Calculated properties

At the r²SCAN+rVV10, without spin-orbit coupling, averaged at 300 K, over all directions level, CdBaAsF (space group P4/nmm) shows a mean hole mass of 0.55 mₑ.